DFT results

Compound; Space group; System; Method; Remark; Result; measured
CrBr3; R-3; -; rev-vdW-DF2; doubtful; electron effective mass 1.89 mₑ; -
orthorhombic bromine trifluoride; Cmc2_1; -; WC; -; orientationally averaged effective hole mass (harmonic average) 1.949 mₑ; -
rhombohedral ordered Mg0.2Hg0.2Zn0.6Se; R3m; -; LAK; -; theoretical min. direct gap 1.045 eV; -
gamma-titanium aluminide; P4/mmm; at the lattice parameters of TiGa; PBEsol; -; incompressibility 142 GPa; unstrained TiAl (γ, P4/mmm): bulk modulus = 110 GPa (298 K)